{"compound": "gaseous Ga(NCO)", "system": "name: (isocyanato)gallium", "method": "binary-encounter-Bethe (BEB) theory on Hartree-Fock orbitals with an ωB97M-V threshold", "remark": "not checked against measurements", "Maxwellian electron-impact ionization rate coefficient at Te = 2 eV [m³/s]": 1.6e-16, "Maxwellian electron-impact ionization rate coefficient at Te = 3 eV [m³/s]": 1.4e-15, "Maxwellian electron-impact ionization rate coefficient at Te = 5 eV [m³/s]": 8.9e-15, "Maxwellian electron-impact ionization rate coefficient at Te = 10 eV [m³/s]": 4.6e-14}
{"compound": "gaseous SnH3(iPr)", "system": "name: trihydrido(isopropyl)tin", "method": "binary-encounter-Bethe (BEB) theory on Hartree-Fock orbitals with an ωB97M-V threshold", "remark": "not checked against measurements", "Maxwellian electron-impact ionization rate coefficient at Te = 2 eV [m³/s]": 3.3e-16, "Maxwellian electron-impact ionization rate coefficient at Te = 3 eV [m³/s]": 2.7e-15, "Maxwellian electron-impact ionization rate coefficient at Te = 5 eV [m³/s]": 1.8e-14, "Maxwellian electron-impact ionization rate coefficient at Te = 10 eV [m³/s]": 9.6e-14}